DFT results

With PET-OMat-S (machine-learned potential), we obtain for Zn$_{3}$Ca$_{2}$Sr$_{2}$ (R$\bar{3}$m, #166) a lowest optical phonon at the zone centre (negative if imaginary) of 63.30 cm⁻¹. Calculations on a nickel dopant on a titanium site ($\mathrm{Ni_{Ti}}$) in ramsdellite TiO$_{2}$ (Pnma, #62) (substituted fraction x = 1/8) with HSE06 yield a calculated widest gap near the Fermi level of 2.597 eV and a calculated gap between filled and empty levels of 2.597 eV. In the lab, TiO2 (TiO2(B)) shows a band gap of 3.0 eV (n-type). With HSE06, we obtain for the (100) face of SnAg$_{3}$La$_{4}$ (I4/mmm, #139) (13.5 Å thick) a density of states within about 0.2 eV of the Fermi level of 0.787 states/eV per atom. With rMS-RPBEl, we obtain for a neutral vacant aluminum site ($\mathrm{Va_{Al}}$) in AlAg$_{2}$CaS$_{4}$ (I$\bar{4}$2m, #121) (32-atom cell, chemical potentials of the pure elements) (remark: doubtful: it includes the strain energy of another functional's geometry) a defect formation energy of 5.2 eV. Calculations on the (100) face of NiCs$_{2}$Cl$_{5}$ (I4mm, #107) (18.0 Å thick) with PBEsol yield a net moment of 0.1 μB per atom. Calculations on the (010) face of BiFePb$_{2}$O$_{6}$ (C2/m, #12) (5.7 Å thick) with LDA (remark: not the ground state) yield a net moment of 0.3 μB per atom. Calculations on a neutral Sb vacancy (5-fold site) in a sheet of BiSb2GaSe6 (20-atom cell) with HSEsol (remark: doubtful) yield an electron affinity of 5.3 eV. Calculations on ordered Sr$_{2}$Ag$_{3}$Al$_{0.5}$Ga$_{0.5}$Sn$_{4}$ (I$\bar{4}$2m, #121) with r2SCAN yield an energy of formation of -0.4 eV per atom. Calculations on a neutral vacant tin site ($\mathrm{Va_{Sn}}$) in SnInPd$_{4}$Ca$_{2}$ (P$\bar{3}$m1, #164) (32-atom cell, chemical potentials of the pure elements) with r2SCAN (remark: doubtful) yield a defect formation energy of 2.7 eV. Calculations on a nitrogen dopant on a phosphorus site ($\mathrm{N_{P}}$) in GaP (P4$_{2}$/mnm, #136) (substituted fraction x = 1/16) with PET-OMat-S (machine-learned potential) yield a substitution energy of 0.8 eV. With LDA, we obtain for a titanium dopant on a scandium site ($\mathrm{Ti_{Sc}}$) in ScY$_{4}$As$_{5}$ (I4/m, #87) (substituted fraction x = 1/4) (remark: doubtful: it includes the strain energy of another functional's geometry) a substitution energy of 1.4 eV. With r2SCAN, we obtain for neutral arsenic on the gallium site ($\mathrm{As_{Ga}}$) (site 2 of 6) in ordered Ga$_{0.75}$Al$_{0.25}$As (P3m1, #156) (48-atom cell, chemical potentials of the pure elements) a defect formation energy of 2.4 eV. Calculations on Ni$_{6}$Pd$_{6}$Fe$_{2}$CoMn (I4mm, #107) with LAK (remark: doubtful: it includes the strain energy of another functional's geometry) yield an energy of mixing from MnFePd3Ni3 and CoFePd3Ni3 in the P4mm structure of -15.82 meV/atom. With HSE06, we obtain for the (10-11) surface of Ag4Sn2Se5 (R-3m) (7.2 Å film) (remark: doubtful: it includes the strain energy of another functional's geometry) a surface energy of 0.1 J/m². With r2SCAN, we obtain for a neutral Zr vacancy (next to 4 Co and 3 Si) in Zr2CoSi (Pmc21) (32-atom cell) a mean outward shift of the defect site's first shell of neighbours of 0.013 Å and a largest shift of a host atom of 0.104 Å. With r2SCAN, we obtain for ordered Sc$_{2}$AsSe$_{0.5}$S$_{0.5}$ (P2/m, #10) a lattice constant a of 6.626 Å, a lattice constant b of 3.826 Å and a lattice constant c of 6.627 Å.